With r2SCAN meta-GGA, we obtain for fluorine substituting for oxygen in amorphous InGaZnO4 with a low density of 5.53 g/cm³ (charge -1, as a fluoride ion, with two electrons trapped near it, with F bonded to Ga at 1.88 Å, Zn at 2.06 Å, In at 2.42 Å) (remark: a learned potential made the glass; in a larger cell the conduction band may take its electrons) a highest harmonic wavenumber of the defect's atoms, with the host held of 436 cm-1 and a Bader charge of that F of -0.81 e.